According to r2SCAN with HSE06 band edges, the point defect Ni_Cu in ErCuS2 (Pnma) (at the allowed chemical potentials that minimize its formation energy) has a formation energy with Fermi level at valence band top (charge +1) of -0.16 eV, a formation energy with Fermi level at valence band top (charge 0) of 0.58 eV and a formation energy with Fermi level at valence band top (charge -1) of 2.19 eV.
According to r2SCAN with HSE06 band edges, In on Zn's site in ZnAl2Se4 (I-4) (in the growth that favours it most) has a formation energy with Fermi level at valence band top (charge +1) of -1.62 eV and a formation energy with Fermi level at valence band top (charge -1) of 3.81 eV.
According to r2SCAN+rVV10 with HSE06 band edges, the point defect F_Se in BaAg2GeSe4 (I222) (at the allowed chemical potentials that minimize its formation energy) has a formation energy with Fermi level at valence band top (charge +1) of 1.57 eV and a formation energy with Fermi level at valence band top (charge -1) of 2.03 eV.
At the r2SCAN with HSE06 band edges level, interstitial O in Ba3ZnPtO6 (R-3c) (in the growth that favours it most) (remark: further charges may be stable) shows a formation energy with Fermi level at valence band top (charge +1) of 1.89 eV, a formation energy with Fermi level at valence band top (charge 0) of 1.82 eV, a formation energy with Fermi level at valence band top (charge -1) of 3.87 eV and a formation energy with Fermi level at valence band top (charge -2) of 5.86 eV.
According to r2SCAN+rVV10 with HSE06 band edges, the point defect Fe_i in 2H-WSe2 (at the allowed chemical potentials that minimize its formation energy) has a formation energy with Fermi level at valence band top (charge +2) of 1.83 eV, a formation energy with Fermi level at valence band top (charge +1) of 1.76 eV, a formation energy with Fermi level at valence band top (charge 0) of 2.77 eV, a formation energy with Fermi level at valence band top (charge -1) of 4.12 eV and a formation energy with Fermi level at valence band top (charge -2) of 5.74 eV.
According to r2SCAN with HSE06 band edges, the point defect V_Sr in ordered SrZr0.75Ti0.25O3 (P-1) (2i, frac. coords. 0.0 0.48 0.74, growth conditions minimizing the defect's E_form) (remark: further charges may be stable) has a formation energy with Fermi level at valence band top (charge +2) of 2.57 eV, a formation energy with Fermi level at valence band top (charge +1) of 3.17 eV, a formation energy with Fermi level at valence band top (charge 0) of 3.60 eV and a formation energy with Fermi level at valence band top (charge -2) of 5.46 eV.
According to r2SCAN with HSE06 band edges, the point defect Cl_O in BaHf2O5 (C2/m) (4i, frac. coords. 0.3 0 0.62, growth conditions minimizing the defect's E_form) (remark: further charges may be stable) has a formation energy with Fermi level at valence band top (charge +1) of -3.16 eV.
According to r2SCAN with HSE06 band edges, the point defect Si_B in K3B6O10Br (R3m) (Wyckoff position 9b at (0.25, 0.75, 0.34), most favourable chemical potential limit for the defect) has a formation energy with Fermi level at valence band top (charge +1) of -2.34 eV, a formation energy with Fermi level at valence band top (charge 0) of 2.82 eV and a formation energy with Fermi level at valence band top (charge -1) of 7.69 eV.
At the r2SCAN with HSE06 band edges level, the point defect O_i in NdB3O6 (C2/c) (at the allowed chemical potentials that minimize its formation energy) (remark: further charges may be stable) shows a formation energy with Fermi level at valence band top (charge 0) of 2.80 eV, a formation energy with Fermi level at valence band top (charge -1) of 4.79 eV and a formation energy with Fermi level at valence band top (charge -2) of 6.98 eV.
According to r2SCAN with HSE06 band edges, the point defect N_S in AgBi2InS5 (Cmc2_1) (under growth conditions most conducive to the defect, on the 4a site at (0, 0.15, 0.92)) (remark: further charges may be stable) has a formation energy with Fermi level at valence band top (charge +1) of 2.60 eV and a formation energy with Fermi level at valence band top (charge -1) of 3.44 eV.
According to r2SCAN with HSE06 band edges, the point defect Cr_Cu in stannite Cu2HgGeS4 (I-42m) (at the allowed chemical potentials that minimize its formation energy) has a formation energy with Fermi level at valence band top (charge +1) of 0.95 eV and a formation energy with Fermi level at valence band top (charge 0) of 1.87 eV.
According to r2SCAN with HSE06 band edges, F vacancy in CaSnF6 (Fm-3m) (in the growth that favours it most) has a formation energy with Fermi level at valence band top (charge +1) of -3.25 eV, a formation energy with Fermi level at valence band top (charge 0) of 1.88 eV and a formation energy with Fermi level at valence band top (charge -1) of 8.12 eV.